Calculated properties

C<sub>12</sub>H<sub>8</sub>CuN<sub>6</sub>O<sub>7</sub> [C2/c]
functional: r2SCAN+rVV10
average atomic basin volume of copper from Bader analysis: 9.9 Å^3
average atomic basin volume of carbon from Bader analysis: 9.7 Å^3
average atomic basin volume of oxygen from Bader analysis: 15.0 Å^3
average atomic basin volume of nitrogen from Bader analysis: 10.5 Å^3
average atomic basin volume of hydrogen from Bader analysis: 5.8 Å^3

Cr<sub>3</sub>Ni<sub>12</sub>Ga [P4/mmm]
functional: r²SCAN
calculated E<sub>gap</sub>: 0.00 eV

C10H10N4O2 [C2/c]
functional: r2SCAN+rVV10
electron effective mass along a direction 13° from [101]: 3.6 m_e
electron effective mass along a direction 5° from [10−1]: 17 m_e
effective electron mass in the b direction: 21 m_e

Sc<sub>5</sub>Ir<sub>4</sub>Si<sub>10</sub> [P4/mbm]
functional: r²SCAN
Sc 3d partial density of states at the Fermi level per eV per Sc atom: 0.57
Ir 5d partial density of states at the Fermi level per eV per Ir atom: 0.29
Si 3p partial density of states at the Fermi level per eV per Si atom: 0.22

Hf<sub>2</sub>MoCo [P4/mmm]
functional: r²SCAN
resistivity–mean free path product along the worst axis: 23.6 ×10⁻¹⁶ Ω m²

SrCu<sub>2</sub>Sb<sub>2</sub> [C2/m]
functional: r²SCAN
abs. cross section per particle volume (small sphere in water, 400–700 nm): 13 μm²/μm³
abs. cross section per particle volume (small sphere in water, 700–1350 nm): 3.2 μm²/μm³

La<sub>2</sub>MgPt<sub>6</sub>B [R-3m]
functional: r²SCAN
plasma energy: 2.87 eV
rms Fermi velocity ⟨v_F²⟩^(1/2): 4.55 ×10⁵ m/s
ρ·λ: 29.8 ×10⁻¹⁶ Ω m²
plasma frequency along the direction where it is lowest: 1.67 eV
plasma frequency along the direction where it is highest: 3.31 eV
ρλ along the most favorable axis: 23.2 ×10⁻¹⁶ Ω m²

Y<sub>2</sub>ScAgC [P4/mmm]
functional: r²SCAN
interband part of Im ε(ω) at a photon energy of 0.5 eV: 31
interband part of Im ε(ω) at a photon energy of 0.75 eV: 16
interband part of Im ε(ω) at a photon energy of 1 eV: 14
interband part of Im ε(ω) at a photon energy of 1.25 eV: 15
interband part of Im ε(ω) at a photon energy of 1.5 eV: 15
interband part of Im ε(ω) at a photon energy of 2 eV: 10

Mg<sub>5</sub>Rh<sub>4</sub>Ga<sub>2</sub> [P-1]
functional: r²SCAN
unscreened plasma energy of the conduction electrons: 4.59 eV
smallest eigenvalue of the unscreened plasma frequency tensor: 3.87 eV
lowest volume plasmon energy E<sub>p</sub>: 15.23 eV
localized surface plasmon resonance quality factor −ε<sub>1</sub>/ε<sub>2</sub> at 633 nm: 0.11
solar absorptance α<sub>s</sub> (opaque): 44 %
VLT (10 nm film): 29 %

NaAg<sub>3</sub>HfSe<sub>4</sub> [P-43m]
functional: r2SCAN+rVV10
enthalpy of formation: -0.76 eV atom⁻¹

Sr<sub>4</sub>AsNTe [Cmcm]
functional: r2SCAN+rVV10
c-axis hole effective mass: 0.44 m_e
m<sub>h</sub>* along a: 0.45 m_e
m<sub>h</sub>* (∥ b): 1.9 m_e

Ti<sub>4</sub>NbN<sub>2</sub> [R-3m]
functional: r²SCAN
L*: 77
CIELAB a* (+ red, − green): 1
color parameter b*: 2
C* (CIELAB color): 2

BaSrF<sub>4</sub> [P4/mmm]
functional: r²SCAN
elastic tensor component C<sub>11</sub>: 104 GPa
elastic tensor component C<sub>12</sub>: 46.5 GPa
elastic tensor component C<sub>13</sub>: 46.8 GPa
elastic tensor component C<sub>33</sub>: 113 GPa
elastic tensor component C<sub>44</sub>: 28.7 GPa
elastic tensor component C<sub>66</sub>: 31.1 GPa

ScHfInAl [P4mm]
functional: r²SCAN
μ<sub>0M</sub>: 0.081 T
spin polarization P at the Fermi energy: 28 %

Cs<sub>2</sub>EuSnCl<sub>6</sub> [Fm-3m]
functional: r2SCAN+rVV10
absolute local spin moment on Eu including SOC: 6.80 μB
total m<sub>s</sub> (with SOC): 6.98 μB per formula unit

Ni5Zn2Sn [I4/mmm]
functional: r²SCAN
Sn 5p orbital occupancy per atom: 3.1
Sn 5p-band center vs. E<sub>F</sub> (occupied states): -4.48 eV

BaRhSi2 [Cmcm]
functional: r²SCAN
main component V<sub>zz</sub> of the EFG tensor at Si: 2.37 ×10²¹ V/m²
η<sub>Q</sub>(Si): 0.49

Li<sub>2</sub>PbP<sub>2</sub>O<sub>7</sub> [R32]
functional: r²SCAN
m<sub>e</sub>* in the ab plane: 2.2 m_e
effective electron mass in the c direction: 1.0 m_e

monoclinic SnAcF7 [P2_1]
functional: r2SCAN+SOC
valence-band spin splitting: 31 meV
valence-band linear Rashba/Dresselhaus spin-splitting coefficient: 0.30 eV Å
magnitude of the conduction-band spin splitting: 0.00 meV

SrY<sub>4</sub>Au<sub>5</sub> [P4/mmm]
functional: r²SCAN
wavelength at the reflectance minimum: 460 nm
reflectivity at the dip wavelength: 29 %

GdInI<sub>6</sub> [C2]
functional: r2SCAN+rVV10 shifted to the HSE06 gap
calculated absorption onset relative to the band gap: 0.19 eV
threshold energy for direct absorption of 10 per micrometer: 2.83 eV
direct optical absorption coefficient α at λ = 589 nm: 0.00 per μm
photovoltaic efficiency limit of a 0.5 μm film from direct optical transitions: 11.2 %

RbCu<sub>4</sub>S<sub>3</sub> [P4/mmm]
functional: r²SCAN
remark: metallic, and in good metals electrons carry most of the heat
Wiedemann–Franz estimate of the electron thermal conductivity in PBEsol at room temperature: 11 W/mK
bulk/shear modulus ratio: 2.26
speed of sound (longitudinal): 4.03 km s⁻¹
shear sound velocity: 2.12 km s⁻¹
average elastic wave velocity v<sub>m</sub>: 2.38 km s⁻¹
Debye temperature (Θ<sub>D</sub>): 270 K
minimal lattice thermal conductivity (k<sub>min</sub>): 0.67 W/mK

CsLiFeCl<sub>4</sub> [P-1]
functional: r2SCAN+U+rVV10
magnetic moment per atom: 0.00 μ_B/atom

Y<sub>3</sub>HfGa<sub>12</sub> [P4/mmm]
functional: r²SCAN
enthalpy of formation: -0.50 eV atom⁻¹